{"compound": "Cr5MnB4", "space_group": "P4/m", "system": "no spin", "method": "PBE", "density [g/cc]": 6.72, "energy of cohesion [eV atom⁻¹]": 5.38, "DOS(E_F) [per eV per atom]": 0.91}
{"compound": "BeMgN4Si2", "space_group": "No. 31", "method": "HSE06", "theoretical minimum direct energy gap [eV]": 5.92}
{"compound": "AuMn2", "space_group": "No. 139", "system": "transition: Néel", "method": "PBE force theorem, mean field", "T_N (MFA, magnetic force theorem) [K]": 1784}
{"compound": "tolbachite (copper(II) chloride)", "method": "HSE06", "theoretical minimum direct energy gap [eV]": 2.91}